At the r²SCAN level, interstitial H in zinc-blende InP [F-43m] (charge -1) (remark: rough, as an atom is too loosely held to be harmonic) shows a spring constant along the H–In axis for each of the 2 nearest In atoms of 0.0 eV/Å², a H–In stretching force constant for the 3rd nearest In atom of -0.8 eV/Å², a H–In stretching force constant for the 4th nearest In atom of -0.7 eV/Å², a bond-stretching force constant k between H and its nearest P neighbor of 1.3 eV/Å², a bond-stretching force constant between hydrogen and each of its 2nd to 5th closest phosphorus atoms of 1.1 eV/Å² and a H–P stretching force constant for the 6th nearest P atom of 0.7 eV/Å².